Na₂WTe₄O₁₂ (C2/c)
functional: r²SCAN
⟨q_Bader⟩(Na): 0.89 e
⟨q_Bader⟩(W): 3.10 e
⟨q_Bader⟩(Te): 2.42 e
⟨q_Bader⟩(O): -1.21 e